Simulation summary

HSE run on monoclinic (P21/c) HfO2 with Ho on 6.25% of the cation sites and compensating vacancies on 1.56% of the O sites, stress-free, one quasi-random Hf30Ho2O63 cell finished: mean static permittivity (at fixed strain) = 16.8, lowest principal static permittivity (at fixed strain) = 14.5, middle principal static permittivity (at fixed strain) = 17.1, highest principal static permittivity (at fixed strain) = 18.7
r²SCAN run on amorphous In-Zn-O with In:Zn = 1:5, Zn atom (bonded to 4 O; 3.04 Å from the defect) at an O vacancy holding one H (charge +1; as H on metal; the missing O was bonded to 2 In and 1 Zn; nearest metals Zn at 2.0 Å, In at 2.1 Å, In at 2.5 Å, Zn at 2.8 Å and Zn at 3.2 Å) (remark: such values missed their lab check; a learned potential made the glass) finished: quadrupole coupling C_Q of ⁶⁷Zn = 8.5 MHz, field-gradient asymmetry η = 0.29